First-principles data

Task: estimate the r2SCAN result for F migration by the interstitial mechanism in Mo (space group Im-3m) (at the highest saddle for diffusion in three dimensions, F next to 5 Mo).
Answer: closest F-Mo contact 1.99 angstrom, distance between the F atom and the closest Mo site of the perfect lattice 1.63 angstrom and fluorine hopping distance 1.12 angstrom